compound, symmetry, case, functional, remark, substitutional energy [eV]
Y2AgSn, "P4/mmm, no. 123", "Cu_Ag, 1 in 8", GGA-PBEsol, -, 0.42
Ti4Cu2O, Fd-3m, "Ta substituting for Cu, 1 in 8", HSE06 hybrid DFT, doubtful: it includes the strain energy of another functional's geometry, 1.22
Ni2AuSn4, "R-3m, no. 166", "Pd_Au, 1 in 4", r2SCAN+rVV10+SOC, doubtful: it includes the strain energy of another functional's geometry, -0.60
tetradymite-type Bi2Se2Te, -, "Li_Bi, 1 in 14", r2SCAN meta-GGA, doubtful: it includes the strain energy of another functional's geometry, 0.17
Ti4GaGe7, "C2, no. 5", "Al_Ge (site 1 of 5), 1 in 28", GGA-PBEsol, -, 0.12
NbAsTe, "C2/m, no. 12", "W_Nb, 1 in 10", r2SCAN meta-GGA, -, 2.16
L12 Ni3Fe, Pm-3m, "Cu substituting for Ni, 1 in 24", r2SCAN meta-GGA, -, 0.47
AuSnBi, "P3m1, no. 156", "Al_Sn, 1 in 9", HSE06 hybrid DFT, doubtful: it includes the strain energy of another functional's geometry, 0.06
CaSiO3-walstromite, -, "Pb_Si (site 2 of 3), 1 in 6", HSE06 hybrid DFT, doubtful: two programs disagree under PBEsol, 8.15
MgPbSe2, "C2/m, no. 12", "S_Se (next to 3 Mg and 3 Pb), 1 in 16", SevenNet-l3i5 (machine-learned potential), -, -0.19
Sc2C, "P-3m1, no. 164", "Au_Sc, 1 in 18", r2SCAN meta-GGA, -, 1.23
HgZn2S3, "R3m, no. 160", "Mg_Zn (site 1 of 2), 1 in 8", r2SCAN+rVV10, -, -1.35